| crystal | symmetry | case | method | remark | result |
|---|---|---|---|---|---|
| Ta7NbN4 | P3m1 | neutral Nb vacancy, 48-atom cell | r2SCAN | - | mean outward shift of the defect site's first shell of neighbours 0.012 Å; largest shift of a host atom 0.063 Å |
| Al7P4As3 | No. 8 | neutral As-on-Al antisite defect (AsAl) (site 2 of 7), 42-atom cell | HSE06 | - | mean outward shift of the defect site's first shell of neighbours 0.131 Å; largest shift of a host atom 0.152 Å |
| Pt9AgCu2 | P4/mmm | neutral Ag-on-Pt antisite (site 4 of 4), 48-atom cell | r2SCAN | - | mean outward shift of the defect site's first shell of neighbours 0.016 Å; largest shift of a host atom 0.038 Å |
| Sc8CN3S3 | No. 166 | neutral C-on-N antisite defect (CN), 60-atom cell | r2SCAN | - | mean outward shift of the defect site's first shell of neighbours 0.008 Å; largest shift of a host atom 0.026 Å |
| K2ZrF6 | No. 15 | neutral Zr monovacancy (VZr), 54-atom cell | HSE06 | - | mean outward shift of the defect site's first shell of neighbours -0.077 Å; largest shift of a host atom 1.286 Å |
| PdPbF6 | No. 166 | neutral Pb monovacancy (VPb), 32-atom cell | r2SCAN | - | mean outward shift of the defect site's first shell of neighbours 0.118 Å; largest shift of a host atom 0.198 Å |
| In2Ga2STe3 | No. 160 | neutral Te monovacancy (VTe) (next to 6 In), 32-atom cell | r2SCAN | - | mean outward shift of the defect site's first shell of neighbours -0.304 Å; largest shift of a host atom 0.660 Å |
| Nd2Pt2O7 | No. 227 | neutral O monovacancy (VO) (next to 4 Nd), 44-atom cell | PBEsol | - | mean outward shift of the defect site's first shell of neighbours 0.002 Å; largest shift of a host atom 0.079 Å |
| Y6GaSn2 | No. 189 | neutral Ga-on-Sn antisite defect (GaSn), 27-atom cell | r2SCAN | - | mean outward shift of the defect site's first shell of neighbours -0.054 Å; largest shift of a host atom 0.098 Å |
| MgNi2Al | No. 225 | neutral Ni-on-Al antisite defect (NiAl), 32-atom cell | r2SCAN | - | mean outward shift of the defect site's first shell of neighbours -0.005 Å; largest shift of a host atom 0.038 Å |
| NaSrRu2O6 | No. 26 | neutral Sr-on-Na antisite defect (SrNa), 40-atom cell | r2SCAN | - | mean outward shift of the defect site's first shell of neighbours 0.025 Å; largest shift of a host atom 0.154 Å |
| Ta7Mo | No. 47 | neutral Ta monovacancy (VTa) (site 4 of 5), 32-atom cell | r2SCAN | doubtful: the result may have an error that comes from the set-up or the analysis | mean outward shift of the defect site's first shell of neighbours -0.042 Å |
| SrMg4Zn | No. 51 | neutral Mg-on-Sr antisite defect (MgSr), 48-atom cell | r2SCAN | - | mean outward shift of the defect site's first shell of neighbours -0.087 Å; largest shift of a host atom 0.167 Å |
| La3Rh2CuIn3 | P31m | neutral In-on-La antisite, 27-atom cell | r2SCAN | - | mean outward shift of the defect site's first shell of neighbours -0.086 Å; largest shift of a host atom 0.215 Å |
| Y2PdGa | No. 225 | neutral Pd-on-Y antisite defect (PdY), 32-atom cell | r2SCAN | - | mean outward shift of the defect site's first shell of neighbours -0.101 Å; largest shift of a host atom 0.273 Å |
| RaCoO6At | No. 149 | neutral O monovacancy (VO), 27-atom cell | r2SCAN | - | mean outward shift of the defect site's first shell of neighbours 0.035 Å; largest shift of a host atom 0.268 Å |
| Cs2TeCl4Br2 | No. 139 | neutral Cl monovacancy (VCl), 36-atom cell | r2SCAN | - | mean outward shift of the defect site's first shell of neighbours -0.260 Å; largest shift of a host atom 0.260 Å |
| Ti5Ge3 | No. 69 | neutral Ti monovacancy (VTi) (11-fold site), 32-atom cell | r2SCAN | - | mean outward shift of the defect site's first shell of neighbours -0.001 Å; largest shift of a host atom 0.126 Å |
| ZrVO4F | No. 12 | neutral F monovacancy (v_F), 28-atom cell | r2SCAN | - | mean outward shift of the defect site's first shell of neighbours -0.190 Å; largest shift of a host atom 1.121 Å |
| In5GaP5As | Pmm2 | neutral P vacancy (site 3 of 5), 24-atom cell | r2SCAN | - | mean outward shift of the defect site's first shell of neighbours -0.097 Å; largest shift of a host atom 1.034 Å |
| In2AlP3 | C2221 | neutral Al vacancy, 24-atom cell | r2SCAN | - | mean outward shift of the defect site's first shell of neighbours -0.074 Å; largest shift of a host atom 0.121 Å |
| NiCu11Sn4 | No. 25 | neutral Sn-on-Cu antisite defect (SnCu) (site 1 of 6), 32-atom cell | r2SCAN | - | mean outward shift of the defect site's first shell of neighbours 0.113 Å; largest shift of a host atom 0.364 Å |
| SnGe6STe6 | No. 8 | neutral Ge monovacancy (VGe) (site 3 of 6), 42-atom cell | r2SCAN | - | mean outward shift of the defect site's first shell of neighbours 0.028 Å; largest shift of a host atom 0.212 Å |
| PbCdSe2 | No. 160 | neutral Pb monovacancy (VPb), 28-atom cell | r²SCAN+rVV10 | - | mean outward shift of the defect site's first shell of neighbours -0.318 Å; largest shift of a host atom 0.352 Å |
| SrLaAuSTe2 | No. 63 | neutral S monovacancy (VS), 36-atom cell | r2SCAN | - | mean outward shift of the defect site's first shell of neighbours -0.147 Å; largest shift of a host atom 0.875 Å |
| RuCu3S4 | No. 121 | neutral Cu-on-Ru antisite defect (CuRu), 32-atom cell | r2SCAN | - | mean outward shift of the defect site's first shell of neighbours 0.013 Å; largest shift of a host atom 0.074 Å |
| PdNi5PtGe4 | No. 156 | neutral Ni monovacancy (VNi) (next to 6 Ge, 4 Ni and 1 Pt), 33-atom cell | r2SCAN | - | mean outward shift of the defect site's first shell of neighbours -0.015 Å; largest shift of a host atom 0.068 Å |
| Sc2VInN | No. 123 | neutral N monovacancy (v_N), 30-atom cell | r2SCAN | - | mean outward shift of the defect site's first shell of neighbours -0.076 Å; largest shift of a host atom 0.076 Å |
| AgNiPtO4 | No. 74 | neutral Ag monovacancy (VAg), 28-atom cell | r2SCAN | - | mean outward shift of the defect site's first shell of neighbours -0.007 Å; largest shift of a host atom 0.045 Å |
| ZrCr2Al4 | I4/mmm | neutral Zr vacancy, 28-atom cell | r2SCAN | - | mean outward shift of the defect site's first shell of neighbours -0.034 Å; largest shift of a host atom 0.366 Å |
| BaMgLa2O5 | No. 71 | neutral Ba monovacancy (VBa), 45-atom cell | r2SCAN | - | mean outward shift of the defect site's first shell of neighbours 0.135 Å; largest shift of a host atom 0.465 Å |
| SrYAgSe3 | No. 11 | neutral Sr monovacancy (VSr), 24-atom cell | r2SCAN | - | mean outward shift of the defect site's first shell of neighbours 0.000 Å; largest shift of a host atom 0.284 Å |